First-principles data

* gas-phase dissociation Se(NH2)(NEtMe) → Se(NH2) + NEtMe: PBE0-D3(BJ)//ωB97X-D3(BJ) (remark: not checked against measurements) bond cleavage energy at 0 K 1.83 eV